First-principles data

PBE predicts that Ni (nickel) has a density of states within about 0.2 eV of the Fermi energy of 1.698 states/eV per atom, a mean Fermi velocity ⟨vF⟩ of 2.772 10⁵ m/s, a spin polarization around the Fermi energy of -79.83 %, a Hill shear modulus of 93.46 GPa, a polycrystalline Young's modulus (Hill) of 241.9 GPa and an elastic tensor component C11 of 273.9 GPa. In experiments on it, the shear modulus is 80 GPa, the Young's modulus is 200 GPa (fcc, 298 K) and the C11 is 246.5 GPa (cubic, single crystal, 298 K).
PBE gives NbTi3C4 (space group R-3m) (-2% biaxial strain in the (0001) plane) a density of states within about 0.2 eV of the Fermi energy of 0.249 states/eV per atom.
PBE gives RhPt2Ni (space group P3m1) (on the lattice of RhCo2Ni) a density of states within about 0.2 eV of the Fermi energy of 1.548 states/eV per atom, a mean Fermi velocity ⟨vF⟩ of 3.003 10⁵ m/s, a spin polarization around the Fermi energy of -5.35 %, a max. atomic spin moment ms of 0.575 Bohr magnetons, a Drude plasma energy ħω_p averaged over directions of 6.686 eV and an ab-plane unscreened plasma frequency of 7.125 eV.
PBE predicts that MoNbTi2C4 (space group P2/m) has a density of states within about 0.2 eV of the Fermi energy of 0.379 states/eV per atom.
PBEsol predicts that W3GeSi5 (space group Cm) (applied [001]–[010] shear of +1.5%) (remark: doubtful) has a density of states within about 0.2 eV of the Fermi energy of 0.119 states/eV per atom.
SCAN predicts that ReCl6 (rhenium(VI) chloride) (space group R-3) (-3% [0001] uniaxial strain) has a density of states within about 0.2 eV of the Fermi energy of 0.459 states/eV per atom, a spin polarization around the Fermi energy of 99.97 % and a max. atomic spin moment ms of 1.014 Bohr magnetons.
LDA predicts that NbZrSiGe (space group Pmm2) (under 3 GPa pressure) has a density of states within about 0.2 eV of the Fermi energy of 0.477 states/eV per atom.
MS2 gives Au2PdIn (space group P3m1) a density of states within about 0.2 eV of the Fermi energy of 0.354 states/eV per atom.